First-principles data

SG4 gives ordered HgSe₀.₅S₀.₅ [P4̄m2, #115] (SL with (m, n) = (1, 1)) a shear modulus (Hill average) of 13.95 GPa, a Young's modulus (Hill average) of 38.56 GPa, a Poisson's ratio (Hill average) of 0.382, a longitudinal speed of sound in a polycrystal of 3.061 km/s, a transverse speed of sound in a polycrystal of 1.336 km/s and an elastic Debye temperature of 149.3 K. PET-OMat-S (machine-learned potential) gives VCrB₂ [C2/m, #12] (SL with (m, n) = (2, 2)) a shear modulus (Hill average) of 219.9 GPa, a Young's modulus (Hill average) of 517.2 GPa, a Poisson's ratio (Hill average) of 0.176, a longitudinal speed of sound in a polycrystal of 9.699 km/s, a transverse speed of sound in a polycrystal of 6.082 km/s and an elastic Debye temperature of 969.6 K. PET-OMat-S (machine-learned potential) predicts that Nb2Ru4TiAl [P4/mmm] (1 + 1 superlattice) has a shear modulus (Hill average) of 90.72 GPa, a Young's modulus (Hill average) of 239.0 GPa, an elastic constant C11 of 335.3 GPa, an elastic constant C12 of 148.1 GPa, an elastic constant C13 of 168.7 GPa and an elastic constant C33 of 319.9 GPa. PET-MAD-S 1.6+D3(BJ) (machine-learned potential) gives ordered MgSnSb₀.₅P₀.₅As [P1, #1] (SL with (m, n) = (1, 1)) a shear modulus (Hill average) of 21.81 GPa, a Young's modulus (Hill average) of 57.17 GPa, a highest zone-centre vibration of the computed cell of 335.7 cm⁻¹, a Poisson's ratio (Hill average) of 0.311, a longitudinal speed of sound in a polycrystal of 4.278 km/s and a transverse speed of sound in a polycrystal of 2.242 km/s.